Calculated properties

orthorhombic K2BaCuN6O12 (space group Fmmm, #69), neutral barium antisite on the potassium site, 44 atoms/cell | N12 | net spin moment of the cell: 1.001 μB | largest spin moment on one atom: 0.263 μB
PbSe2 (space group I4/mcm), C substituting for Se, 6.25% C | DFT-LDA (remark: doubtful) | net spin moment of the cell: 0.247 μB | largest spin moment on one atom: 0.078 μB
rhombohedral Ba2NCl (space group R-3m, #166), sulfur on the chlorine site, 1 out of 7 | DFT (r2SCAN) | net spin moment of the cell: 1 μB | largest spin moment on one atom: 0.149 μB
6H-zinc monosulfide, tantalum on the zinc site (site 3 of 3), 1 out of 18 | EV93 (remark: doubtful: the moment doesn't fit the electron count, so bands are partly filled on this k-mesh) | net spin moment of the cell: 1.517 μB | largest spin moment on one atom: 0.911 μB
tetragonal barium scandium oxide (Ba2Sc2O5) (space group P4/mmm, #123), strontium on the scandium site, 1 out of 8 | GAM | net spin moment of the cell: 1 μB | largest spin moment on one atom: 0.179 μB
monoclinic Cu2HgGeS2Se2 (space group C2, #5), chlorine on the selenium site, 1 out of 8 | DFT (r2SCAN) | net spin moment of the cell: 0.993 μB | largest spin moment on one atom: 0.171 μB
rhombohedral potassium silver aluminum fluoride (KAg2AlF6) (space group R-3, #148), lead on the aluminum site, 1 out of 4 | TM | net spin moment of the cell: 0.999 μB | largest spin moment on one atom: 0.159 μB
orthorhombic Fe-Co-Pt-Ni compound Fe4CoPtNi2 (space group Pmm2, #25), copper on the iron site (next to 4 Co, 4 Fe, 2 Ni and 2 Pt), 1 out of 16 | DFT (r2SCAN) | net spin moment of the cell: 59.49 μB | largest spin moment on one atom: 3.205 μB
ZrSn3S8 (space group P-3m1), Br substituting for S (site 4 of 4), 1 in 24 | DFT-LDA (remark: doubtful) | net spin moment of the cell: 0.000 μB | largest spin moment on one atom: 0.000 μB
tetragonal rubidium iridium oxide (Rb4IrO4) (space group I4/m, #87), neutral missing oxygen atom, 36 atoms/cell | DFT (r2SCAN) (remark: not the ground state; doubtful) | net spin moment of the cell: 8 μB | largest spin moment on one atom: 1.281 μB
rhombohedral KNCO (space group R3m, #160), silicon on the nitrogen site, 1 out of 16 | HSE12 | net spin moment of the cell: 1 μB | largest spin moment on one atom: 0.179 μB
ilmenite-type ZnGeO3 (space group R-3), Nb substituting for Ge, 7.14% Nb | DFT (PBEsol) (remark: doubtful) | net spin moment of the cell: 0.481 μB | largest spin moment on one atom: 0.214 μB
rhombohedral BiFeO3 (space group R3c), Cr substituting for Fe, 1 in 6 | DFT (PBEsol) | net spin moment of the cell: 2 μB | largest spin moment on one atom: 3.591 μB
hexagonal Mn-Al compound MnAl5 (space group P-62m, #189), neutral missing aluminum atom (next to 10 Al and 2 Mn), 36 atoms/cell | r²SCAN+rVV10 (remark: doubtful: the cell isn't fully relaxed) | net spin moment of the cell: 1.851 μB | largest spin moment on one atom: 2.583 μB
RbAgSiF6 (space group P312), neutral F interstitial, 27-atom cell | DFT (r2SCAN) | net spin moment of the cell: 1 μB | largest spin moment on one atom: 0.331 μB
monoclinic Bi2Se3O10 (space group C2/c, #15), phosphorus on the selenium site (3-fold site), 1 out of 6 | r²SCAN+D3(BJ)-ATM | net spin moment of the cell: 1 μB | largest spin moment on one atom: 0.191 μB